Simulation summary

We ran ωB97M-V/SMD//B3LYP-D4 on H3PO4-promoted hydrolysis by water of the Si-O bond of a Si(CH2CH2CF3)(CH3)2-OSiH3 model cluster (silylated oxide or low-k film), aqueous (3 further explicit waters, etchant at 1 mol/L, direct path with no adduct) (remark: this method missed its lab check) and found that its ΔG_RC relative to isolated reactants (T = 25 °C) is 22.5 kJ mol⁻¹, its free energy of activation (ΔG‡) measured from the separate reactants for replacing one Si-O bond by a new Si-O bond with 2 hydrogen transfers at 25 °C is 102.1 kJ mol⁻¹ and its ΔG of the product complex vs. separated reactants (25 °C) is 34.7 kJ mol⁻¹.
When OH⁻ attack on a Hf(OH)3-OHf(OH)3 cluster representing HfO2 with Hf–O bond rupture in aqueous medium (6 further explicit waters, etchant at 1 mol/L, hydrolysis) is calculated with ωB97M-V/SMD//B3LYP-D4 (remark: this method missed its lab check; includes the metal's uptake of water; the metal may hold too few waters; forms with a further bridge, which can be much lower, were left out), the ΔG_RC relative to isolated reactants (T = 25 °C) is -164.0 kJ mol⁻¹, the relative Gibbs free energy of the Hf–O cleavage TS at 25 °C (separated reactants = 0) is -113.1 kJ mol⁻¹ and the ΔG of the product complex vs. separated reactants (25 °C) is -141.4 kJ mol⁻¹.
When the aqueous cleavage of the Al-As bond of Al(OH)2(H2O)-AsH2 (a cluster model of AlAs) by HF (3 further explicit waters, etchant at 1 mol/L, a path on which the metal first binds the new group) is calculated with PBE0-D3(BJ)/SMD//B3LYP-D4 (remark: this method missed its lab check; includes the metal's uptake of water; the metal may hold too few waters), the ΔG_RC relative to isolated reactants (T = 25 °C) is -21.0 kJ mol⁻¹, the Gibbs energy change at 25 °C on going from the separated reactants to transition state 1 (Al-F formation accompanied by 2 H transfers) is 14.9 kJ mol⁻¹, the ΔG for forming the first intermediate, with the bond unbroken and a new non-water ligand on the metal, from the separate reactants at 25 °C is -52.9 kJ mol⁻¹, the G_rel of the 2nd TS (2 H transfers, T = 25 °C, zero at isolated reactants) is -8.9 kJ mol⁻¹, the Gibbs free energy of the second intermediate (bond intact, new non-water ligand on the metal) relative to the separated reactants at 25 °C is -55.2 kJ mol⁻¹ and the free energy of the third transition state (Al-As bond breaking) with respect to the isolated reactants at 25 °C is -52.3 kJ mol⁻¹.
We ran ωB97M-V/SMD//B3LYP-D4 on aqueous cleavage of the Si-P bond in SiH2(OH)-PH2 (cluster model of phosphorus-doped silicon) by NH2O⁻ (3 further explicit waters, etchant at 1 mol/L, associative path) (remark: this method missed its lab check) and found that its ΔG_RC relative to isolated reactants (T = 25 °C) is -19.4 kJ mol⁻¹, its Gibbs energy of activation Δ‡G for TS1 measured from the isolated reactants (formation of the Si-O bond, 25 °C) is 14.3 kJ mol⁻¹, its ΔG(INT1, adduct) at 25 °C relative to separated reactants is -14.6 kJ mol⁻¹, its Gibbs energy at 25 °C of the second transition state, where the silicon–phosphorus bond breaks, referenced to infinitely separated reactants is -3.5 kJ mol⁻¹, its G(INT2) − G(separated reactants) at 25 °C (bond broken, new group on the center) is -21.7 kJ mol⁻¹ and its free energy of the H-transfer transition state TS3 relative to the isolated reactants at 25 °C is -18.7 kJ mol⁻¹.
When hydrolytic cleavage of the tungsten–oxygen bond of the WO3 model compound WO2(OH)-OWO2OH by H2O in an aqueous medium (3 further explicit waters, in pure water, hydrolysis) is calculated with PBE0-D3(BJ)/SMD//B3LYP-D4 (remark: this method missed its lab check; includes the metal's uptake of water; the metal may hold too few waters; forms with a further bridge, which can be much lower, were left out), the ΔG_RC relative to isolated reactants (T = 25 °C) is -29.0 kJ mol⁻¹, the relative Gibbs free energy of the W–O cleavage TS at 25 °C (separated reactants = 0) is -3.1 kJ mol⁻¹ and the ΔG of the product complex vs. separated reactants (25 °C) is -3.0 kJ mol⁻¹.
We ran r2SCAN-D4/SMD//B3LYP-D4 on the aqueous cleavage of the Si-H bond of SiH(GeH3)2-H (a cluster model of SiGe) by HF2⁻ with NH4⁺ (3 further explicit waters, etchant at 1 mol/L, its parts already together, associative path) (remark: this method missed its lab check) and found that its ΔG_RC relative to isolated reactants (T = 25 °C) is 27.8 kJ mol⁻¹, its Gibbs energy change at 25 °C on going from the separated reactants to transition state 1 (Si-F formation accompanied by 2 H transfers) is 71.4 kJ mol⁻¹, its G_rel of the intermediate (adduct, 25 °C, separated reactants as reference) is 59.1 kJ mol⁻¹, its free energy of the Si–H cleavage/H-transfer transition state TS2 at 25 °C relative to the reactants at infinite separation is 73.2 kJ mol⁻¹ and its ΔG of the product complex vs. separated reactants (25 °C) is -37.5 kJ mol⁻¹.
We ran r2SCAN-D4/SMD//B3LYP-D4 on wet-chemical oxidation of the Si-Si bond in the SiGe model cluster Si(OH)3-Si(GeH3)3 by aqueous HO2⁻ (3 further explicit waters, etchant at 1 mol/L, multistep oxidation) (remark: this method missed its lab check) and found that its ΔG_RC relative to isolated reactants (T = 25 °C) is -23.9 kJ mol⁻¹, its Gibbs energy of activation Δ‡G for TS1 measured from the isolated reactants (formation of the Si-O bond, 25 °C) is 20.3 kJ mol⁻¹, its G_rel of the intermediate (adduct, 25 °C, separated reactants as reference) is -3.6 kJ mol⁻¹, its relative Gibbs energy of TS2 at 25 °C (forming Si–O, breaking Si–Si and O–O, 2 H transfers, separated reactants = 0) is -12.7 kJ mol⁻¹ and its ΔG of the product complex vs. separated reactants (25 °C) is -520.8 kJ mol⁻¹.
We ran r2SCAN-D4/SMD//B3LYP-D4 on cleavage of the Si–Sb bond between SiH2(OH) and SbH2 by NH2O⁻ (aq), cluster model of antimony-doped Si (3 further explicit waters, etchant at 1 mol/L, associative path) (remark: this method missed its lab check) and found that its ΔG_RC relative to isolated reactants (T = 25 °C) is -20.5 kJ mol⁻¹, its Gibbs energy of activation Δ‡G for TS1 measured from the isolated reactants (formation of the Si-O bond, 25 °C) is 13.5 kJ mol⁻¹, its ΔG(INT1, adduct) at 25 °C relative to separated reactants is -23.5 kJ mol⁻¹, its Gibbs energy at 25 °C of the second transition state, where the silicon–antimony bond breaks, referenced to infinitely separated reactants is -11.9 kJ mol⁻¹, its G(INT2) − G(separated reactants) at 25 °C (bond broken, new group on the center) is -41.8 kJ mol⁻¹ and its free energy of the H-transfer transition state TS3 relative to the isolated reactants at 25 °C is -24.4 kJ mol⁻¹.
When Sn–O bond cleavage in Sn(OH)2F-OSn(OH)3 (a cluster model of SnO2) by H3PO4 in aqueous solution (3 further explicit waters, etchant at 1 mol/L, a path on which the metal first binds the new group) is calculated with LC-ωPBE-D3(BJ)/SMD//B3LYP-D4 (remark: this method missed its lab check; includes the metal's uptake of water; the metal may hold too few waters; forms with a further bridge, which can be much lower, were left out), the ΔG_RC relative to isolated reactants (T = 25 °C) is -96.1 kJ mol⁻¹, the activation free energy ΔG‡ from the isolated reactants to TS1 at 25 °C (H transfer with formation of the Sn-O bond) is -87.2 kJ mol⁻¹, the ΔG of the intermediate vs. separated reactants (bond intact, new ligand other than H2O on the metal, 25 °C) is -136.5 kJ mol⁻¹ and the ΔG of the product complex vs. separated reactants (25 °C) is -104.3 kJ mol⁻¹.
We ran ωB97M-V/C-PCM//B3LYP-D4 on the aqueous cleavage of the Si-O bond of SiF3-OTi(OH)3 (a cluster model of a silicate of Ti) by HF2⁻ (3 further explicit waters, etchant at 1 mol/L, associative path) (remark: this method missed its lab check; includes the metal's uptake of water; the metal may hold too few waters; forms with a further bridge, which can be much lower, were left out) and found that its ΔG_RC relative to isolated reactants (T = 25 °C) is -4.6 kJ mol⁻¹, its activation free energy ΔG‡ from the isolated reactants to TS1 at 25 °C (H transfer with formation of the Si-F bond) is 19.7 kJ mol⁻¹, its ΔG(INT1, adduct) at 25 °C relative to separated reactants is -33.7 kJ mol⁻¹, its ΔG of TS2 vs. separated reactants (Si–F formation, 25 °C) is -1.2 kJ mol⁻¹, its ΔG of the second intermediate vs. separated reactants (adduct, 25 °C) is -55.7 kJ mol⁻¹ and its Gibbs free energy change at 25 °C from the separated reactants to the third transition state (3 H transfers) is 14.9 kJ mol⁻¹.
We ran PBE0-D3(BJ)/SMD//B3LYP-D4 on aqueous Si-C bond cleavage of SiF3-CH=CH2 by OH⁻ (cluster model of an as-deposited or plasma-treated low-k film) (3 further explicit waters, etchant at 1 mol/L, associative path) (remark: this method missed its lab check) and found that its ΔG_RC relative to isolated reactants (T = 25 °C) is 33.7 kJ mol⁻¹, its ΔG(INT1, adduct) at 25 °C relative to separated reactants is -52.7 kJ mol⁻¹, its ΔG of TS2 vs. separated reactants (Si–O formation, 25 °C) is -8.3 kJ mol⁻¹, its ΔG of the second intermediate vs. separated reactants (adduct, 25 °C) is -8.1 kJ mol⁻¹, its relative Gibbs free energy G_rel of TS3 versus separated reactants, Si-C bond breaking and H transfer, 25 °C is 72.1 kJ mol⁻¹ and its ΔG of the product complex vs. separated reactants (25 °C) is -139.6 kJ mol⁻¹.
We ran ωB97M-V/SMD//B3LYP-D4 on Ta–O bond cleavage in TaO(OH)2-OTaO(OH)2 (a cluster model of Ta2O5) by H3PO4 in aqueous solution (4 further explicit waters, etchant at 1 mol/L, a path on which the metal first binds the new group) (remark: this method missed its lab check; includes the metal's uptake of water; the metal may hold too few waters; forms with a further bridge, which can be much lower, were left out) and found that its ΔG_RC relative to isolated reactants (T = 25 °C) is -113.2 kJ mol⁻¹, its Gibbs energy of activation Δ‡G for TS1 measured from the isolated reactants (formation of the Ta-O bond, 25 °C) is -74.4 kJ mol⁻¹, its ΔG for forming the first intermediate, with the bond unbroken and a new non-water ligand on the metal, from the separate reactants at 25 °C is -128.2 kJ mol⁻¹, its ΔG of TS2 vs. separated reactants (Ta–O formation, 25 °C) is -93.0 kJ mol⁻¹, its Gibbs free energy of the second intermediate (bond intact, new non-water ligand on the metal) relative to the separated reactants at 25 °C is -118.6 kJ mol⁻¹ and its free energy of the H-transfer transition state TS3 relative to the isolated reactants at 25 °C is -84.3 kJ mol⁻¹.
We ran ωB97M-V/SMD//B3LYP-D4 on the aqueous cleavage of the Si-C bond of SiH-CH2 at a corner of the cage Si4(CH2)6, whose other corners bear H (a cluster model of SiC) by acid hydrolysis with H3O⁺ (3 further explicit waters, etchant at 1 mol/L, dissociative path) (remark: this method missed its lab check; probably too high, as the hydronium must stay beside the bond) and found that its ΔG_RC relative to isolated reactants (T = 25 °C) is 34.7 kJ mol⁻¹, its first-TS Gibbs energy measured from the separated reactants, 3 H transfers, 25 °C is 167.6 kJ mol⁻¹, its Gibbs free energy change from the isolated reactants to the first intermediate, in which the bond remains intact, at 25 °C is 159.6 kJ mol⁻¹, its G_IM2 − ΣG(isolated reactants) at 25 °C (bond-cleaved intermediate with the vacated site unoccupied) is 169.0 kJ mol⁻¹ and its ΔG of the product complex vs. separated reactants (25 °C) is -30.6 kJ mol⁻¹.
We ran PBE0-D3(BJ)/SMD//B3LYP-D4 on the aqueous cleavage of the Si-C bond of Si(OH)3-CH3 (a cluster model of a low-k organosilicate) by HF (4 further explicit waters, etchant at 1 mol/L, associative path) (remark: this method missed its lab check) and found that its ΔG_RC relative to isolated reactants (T = 25 °C) is 17.4 kJ mol⁻¹, its Gibbs energy change at 25 °C on going from the separated reactants to transition state 1 (Si-F formation accompanied by 2 H transfers) is 70.2 kJ mol⁻¹, its G_rel of the intermediate (adduct, 25 °C, separated reactants as reference) is 34.1 kJ mol⁻¹, its second transition-state free energy at 25 °C for silicon–carbon bond cleavage with 4 hydrogen transfers, referenced to infinitely separated reactants is 167.0 kJ mol⁻¹ and its ΔG of the product complex vs. separated reactants (25 °C) is -82.8 kJ mol⁻¹.
When H2F3⁻ attack on a Si(OSiH3)(OH)2-OH cluster representing SiO2 with Si–O bond rupture in aqueous medium (3 further explicit waters, etchant at 1 mol/L, associative path) is calculated with LC-ωPBE-D3(BJ)/SMD//B3LYP-D4 (remark: this method missed its lab check), the ΔG_RC relative to isolated reactants (T = 25 °C) is 13.5 kJ mol⁻¹, the activation free energy ΔG‡ from the isolated reactants to TS1 at 25 °C (H transfer with formation of the Si-F bond) is 55.5 kJ mol⁻¹, the ΔG(INT1, adduct) at 25 °C relative to separated reactants is 34.7 kJ mol⁻¹, the ΔG of the second intermediate vs. separated reactants (adduct, 25 °C) is 26.1 kJ mol⁻¹, the Gibbs energy at 25 °C of the second transition state, where the silicon–oxygen bond breaks, referenced to infinitely separated reactants is 31.4 kJ mol⁻¹ and the ΔG of the product complex vs. separated reactants (25 °C) is 6.8 kJ mol⁻¹.
We ran ωB97M-V/SMD//B3LYP-D4 on HF2⁻ attack on a Si(OSiH3)F2-OSiH3 cluster representing SiO2 with Si–O bond rupture in aqueous medium (2 further explicit waters, etchant at 1 mol/L, associative path) (remark: this method missed its lab check) and found that its ΔG_RC relative to isolated reactants (T = 25 °C) is 18.4 kJ mol⁻¹, its Gibbs energy of activation Δ‡G for TS1 measured from the isolated reactants (formation of the Si-F bond, 25 °C) is 19.6 kJ mol⁻¹, its ΔG(INT1, adduct) at 25 °C relative to separated reactants is 0.8 kJ mol⁻¹, its Gibbs energy change from the separated reactants to transition state 2 (formation of the Si–F bond accompanied by hydrogen transfer) at 25 °C is 25.6 kJ mol⁻¹, its ΔG of the second intermediate vs. separated reactants (adduct, 25 °C) is 19.4 kJ mol⁻¹ and its relative Gibbs energy of intermediate 3 (adduct, 25 °C, separated reactants = 0) is -7.2 kJ mol⁻¹.
We ran ωB97M-V/C-PCM//B3LYP-D4 on the F⁻-assisted reaction SiF3-OSi(OH)3 + H2O (aq, Si-O cleavage, SiO2 cluster model) (3 further explicit waters, etchant at 1 mol/L, associative path) (remark: this method missed its lab check) and found that its ΔG_RC relative to isolated reactants (T = 25 °C) is -2.6 kJ mol⁻¹, its ΔG(INT1, adduct) at 25 °C relative to separated reactants is -31.0 kJ mol⁻¹, its ΔG of TS2 vs. separated reactants (Si–O formation, 25 °C) is -2.9 kJ mol⁻¹, its ΔG of the second intermediate vs. separated reactants (adduct, 25 °C) is -11.7 kJ mol⁻¹, its free energy of the H-transfer transition state TS3 relative to the isolated reactants at 25 °C is 13.6 kJ mol⁻¹ and its relative Gibbs energy of intermediate 3 (adduct, 25 °C, separated reactants = 0) is 9.1 kJ mol⁻¹.
When the aqueous cleavage of the Si-H bond of SiH2(CH3)-H (a cluster model of hydrogen-rich SiC or SiCO) by HF (3 further explicit waters, etchant at 1 mol/L, direct path with no adduct) is calculated with r2SCAN-D4/SMD//B3LYP-D4 (remark: this method missed its lab check), the ΔG_RC relative to isolated reactants (T = 25 °C) is 24.7 kJ mol⁻¹, the ΔG(separated reactants → TS) at 25 °C for Si–H rupture accompanied by Si–F formation and 4 H transfers is 85.8 kJ mol⁻¹ and the ΔG of the product complex vs. separated reactants (25 °C) is -53.4 kJ mol⁻¹.
We ran ωB97M-V/SMD//B3LYP-D4 on the aqueous cleavage of the Ge-H bond of GeH(SiH3)2-H (a cluster model of SiGe) by water (helped by NH3) (3 further explicit waters, etchant at 1 mol/L, direct path with no adduct) (remark: this method missed its lab check) and found that its ΔG_RC relative to isolated reactants (T = 25 °C) is 28.7 kJ mol⁻¹, its ΔG‡ vs. separated reactants (Ge–O formation, Ge–H cleavage, H transfer, 25 °C) is 146.5 kJ mol⁻¹ and its ΔG of the product complex vs. separated reactants (25 °C) is 32.7 kJ mol⁻¹.
We ran LC-ωPBE-D3(BJ)/SMD//B3LYP-D4 on the aqueous cleavage of the Ge-O bond of Ge(GeH3)2(OH)-OGeH3 (a cluster model of germanium's native oxide) by acid hydrolysis with H3O⁺ (3 further explicit waters, etchant at 1 mol/L, associative path) (remark: this method missed its lab check) and found that its ΔG_RC relative to isolated reactants (T = 25 °C) is 16.5 kJ mol⁻¹, its Gibbs energy of activation Δ‡G for TS1 measured from the isolated reactants (formation of the Ge-O bond, 25 °C) is 36.3 kJ mol⁻¹, its G_rel of the intermediate (adduct, 25 °C, separated reactants as reference) is 34.7 kJ mol⁻¹, its ΔG‡ of the second TS (Ge–O scission with H transfer, 25 °C) measured from the separated reactants is 31.4 kJ mol⁻¹ and its ΔG of the product complex vs. separated reactants (25 °C) is 22.1 kJ mol⁻¹.
When H2PO4⁻ attack on Si(OH)F2-OH in aqueous solution with Si–O bond cleavage (3 further explicit waters, etchant at 1 mol/L, associative path) is calculated with LC-ωPBE-D3(BJ)/SMD//B3LYP-D4 (remark: this method missed its lab check), the ΔG_RC relative to isolated reactants (T = 25 °C) is -12.0 kJ mol⁻¹, the Gibbs energy of activation Δ‡G for TS1 measured from the isolated reactants (formation of the Si-O bond, 25 °C) is 8.0 kJ mol⁻¹, the ΔG(INT1, adduct) at 25 °C relative to separated reactants is -9.2 kJ mol⁻¹, the Gibbs free energy of the second transition state (H transfer) relative to the separated reactants at 25 °C is 16.4 kJ mol⁻¹, the ΔG of the second intermediate vs. separated reactants (adduct, 25 °C) is 16.6 kJ mol⁻¹ and the free energy of the third transition state (Si-O bond breaking) with respect to the isolated reactants at 25 °C is 29.4 kJ mol⁻¹.
We ran r2SCAN-D4/SMD//B3LYP-D4 on Si–N bond cleavage in Si(NHSiH3)(NH2)2-NH2 (a silicon nitride cluster model) by HF2⁻ with NH4⁺ in aqueous solution (3 further explicit waters, etchant at 1 mol/L, its parts already together, associative path) (remark: this method missed its lab check) and found that its ΔG_RC relative to isolated reactants (T = 25 °C) is -2.8 kJ mol⁻¹, its Gibbs energy of activation Δ‡G for TS1 measured from the isolated reactants (formation of the Si-F bond, 25 °C) is 13.1 kJ mol⁻¹, its G_rel of the intermediate (adduct, 25 °C, separated reactants as reference) is -43.3 kJ mol⁻¹, its Gibbs energy at 25 °C of the second transition state, where the silicon–nitrogen bond breaks, referenced to infinitely separated reactants is -13.6 kJ mol⁻¹ and its ΔG of the product complex vs. separated reactants (25 °C) is -69.5 kJ mol⁻¹.
When the aqueous cleavage of the Si-P bond of Si(OH)3-PH2 (a cluster model of phosphorus-doped silicon) by F⁻ (3 further explicit waters, etchant at 1 mol/L, associative path) is calculated with DLPNO-CCSD(T)/CBS//B3LYP-D4 plus ωB97M-V/SMD solvation (remark: this method missed its lab check), the ΔG_RC relative to isolated reactants (T = 25 °C) is 14.5 kJ mol⁻¹, the Gibbs energy of activation Δ‡G for TS1 measured from the isolated reactants (formation of the Si-F bond, 25 °C) is 38.5 kJ mol⁻¹, the ΔG(INT1, adduct) at 25 °C relative to separated reactants is 25.7 kJ mol⁻¹, the Gibbs energy at 25 °C of the second transition state, where the silicon–phosphorus bond breaks, referenced to infinitely separated reactants is 32.4 kJ mol⁻¹, the G(INT2) − G(separated reactants) at 25 °C (bond broken, new group on the center) is 5.4 kJ mol⁻¹ and the free energy of the H-transfer transition state TS3 relative to the isolated reactants at 25 °C is 12.1 kJ mol⁻¹.
When the aqueous-phase Si–N bond cleavage of Si(OSiH3)(NH2)2–NHSiH3 (silicon oxynitride cluster) by OH⁻ in the presence of N(CH3)4⁺ (3 further explicit waters, etchant at 1 mol/L, its parts already together, associative path) is calculated with LC-ωPBE-D3(BJ)/SMD//B3LYP-D4 (remark: this method missed its lab check), the ΔG_RC relative to isolated reactants (T = 25 °C) is 25.8 kJ mol⁻¹, the Gibbs energy of activation Δ‡G for TS1 measured from the isolated reactants (formation of the Si-O bond, 25 °C) is 50.6 kJ mol⁻¹, the ΔG(INT1, adduct) at 25 °C relative to separated reactants is 9.4 kJ mol⁻¹, the Gibbs free energy of the second transition state (H transfer) relative to the separated reactants at 25 °C is 49.9 kJ mol⁻¹, the ΔG of the second intermediate vs. separated reactants (adduct, 25 °C) is 47.4 kJ mol⁻¹ and the free energy of the third transition state (Si-N bond breaking) with respect to the isolated reactants at 25 °C is 56.6 kJ mol⁻¹.